Computed values

Ge3Si3N8 [P-6], C substitutional on N (next to 3 Si), 1/16 substitution by PBE+D3(BJ) => net spin magnetization integrated over the cell 0.999 Bohr magnetons, maximum spin magnetic moment on a single atom 0.362 Bohr magnetons
Al4HfTiO10 [Amm2], N substitutional on O (next to 2 Al and 2 Hf), with 10% nitrogen by revTPSS => net spin magnetization integrated over the cell 0.944 Bohr magnetons, maximum spin magnetic moment on a single atom 0.477 Bohr magnetons
α-cristobalite GeO2 [P41212], neutral F interstitial, 24-atom cell by PBE => net spin magnetization integrated over the cell 1 Bohr magnetons, maximum spin magnetic moment on a single atom 0.373 Bohr magnetons
vacancy-ordered double perovskite cesium hexaiodoplatinate(IV), Ga substitutional on Pt, 1/4 substitution by r²SCAN (remark: doubtful) => net spin magnetization integrated over the cell 0.498 Bohr magnetons, maximum spin magnetic moment on a single atom 0.031 Bohr magnetons
boron nitride [P-6m2], O substitutional on N (site 1 of 2), 1/24 substitution by r2SCAN+rVV10 => net spin magnetization integrated over the cell 1 Bohr magnetons, maximum spin magnetic moment on a single atom 0.039 Bohr magnetons
ScGa2N3 [P3m1], neutral Ga vacancy (site 2 of 4), 48-atom cell by HSEsol (remark: doubtful) => net spin magnetization integrated over the cell 3 Bohr magnetons
Na2TaNbO6 [R3], Pb substitutional on Na (site 2 of 2), 1/6 substitution by PBE (remark: doubtful) => net spin magnetization integrated over the cell 0.219 Bohr magnetons, maximum spin magnetic moment on a single atom 0.082 Bohr magnetons
Mg3ZnO4 [Pmm2], N substitutional on O (site 4 of 4), 1/16 substitution by HSE06 (remark: doubtful) => net spin magnetization integrated over the cell 0.251 Bohr magnetons, maximum spin magnetic moment on a single atom 0.086 Bohr magnetons
WMoS2Te2, vanadium substitutional on Mo in a sheet, in-plane strain ε_xx = ε_yy = +2.4%, 16.7% V by LDA (remark: doubtful: the moment doesn't fit the electron count, so bands are partly filled on this k-mesh) => net spin magnetization integrated over the cell 0.531 Bohr magnetons, maximum spin magnetic moment on a single atom 0.178 Bohr magnetons
ZnCr2O4 [I41/amd], N substituting for O, 1 in 16 by r²SCAN => net spin magnetization integrated over the cell 1 Bohr magnetons, maximum spin magnetic moment on a single atom 2.406 Bohr magnetons
GaAl2PAs2 [Imm2], neutral As-site vacancy, 30 atoms per supercell by PBE+D3 (remark: doubtful: the moment doesn't fit the electron count, so bands are partly filled on this k-mesh) => net spin magnetization integrated over the cell 0.790 Bohr magnetons, maximum spin magnetic moment on a single atom 0.301 Bohr magnetons
alpha-Hg3S2Cl2, Se substitutional on Cl, with 12.5% selenium by PBE => net spin magnetization integrated over the cell 1 Bohr magnetons, maximum spin magnetic moment on a single atom 0.469 Bohr magnetons